r²SCAN run on chalcopyrite MgGeAs2 finished: calculated widest gap near the Fermi level = 1.190 eV, calculated gap between filled and empty levels = 1.190 eV
PBEsol run on Ba3SrCu2Si4O14 (Cm) finished: shear modulus (Hill average) = 40.86 GPa, Young's modulus (Hill average) = 106.6 GPa, highest zone-centre vibration of the computed cell = 978.6 cm⁻¹, largest spin moment on one atom = 0.615 μB, energy of mixing from Ba2CuSi2O7 and Sr2CuSi2O7 in the P-421m structure = -0.692 meV/atom, Poisson's ratio (Hill average) = 0.304
HSE06 run on Cd3ZnS3Te (P3m1), (11-20) surface, 6.2 Å thick layer finished: surface energy = 0.2 J/m2
r²SCAN run on Na4CoO4 (P-1), nitrogen dopant on an oxygen site (N(O)) (site 4 of 4), 1/16 substitution (remark: not the ground state; doubtful: two programs disagree under PBEsol) finished: net spin moment of the cell = 19 μB
GFN1-xTB (tight binding) run on Ge3Si7C2 (P3m1), neutral germanium on the silicon site (Ge(Si)) (site 1 of 7), periodic cell with 36 atoms finished: density of states within about 0.4 eV of the Fermi level = 0.140 states/eV per atom
PBEsol run on VPd2 (Immm), (1 0 0) surface, 9.4 Å thick layer finished: work function = 4.5 eV
r²SCAN run on ZrPd2In (P4/mmm), (1 1 0) surface, 7.2 Å thick layer finished: mean distance to the nearest neighbour = 2.773 Å, distance between the film's outermost nuclei = 4.896 Å, shortest distance between two atoms = 2.691 Å
PBEsol run on W3Ta2MoAl2 (Pm) (remark: doubtful: the average over energy may be far from the value at the Fermi level itself, and can even change the other way) finished: density of states within about 0.4 eV of the Fermi level = 0.638 states/eV per atom